the reaction HCl* → Cl* + H* on Si-terminated TaSi2(10-12) precovered with 9.2 Cl per nm², 1.53 nm² cell; rev-vdW-DF2 (remark: the layer has a lower arrangement that the search missed; the surface itself rearranges; the layer rearranges into a higher form than its reference, and a lower one may exist; may include a further rebuilding of the surface; the layer is metastable); Cl-H distance in the transition state (breaking bond): 1.36 Å; magnitude of the transition state's imaginary frequency (rigid slab): 471 cm-1; net Bader charge on the adsorbate in the transition state: -0.07 e; zero-point correction to the forward barrier: -0.03 eV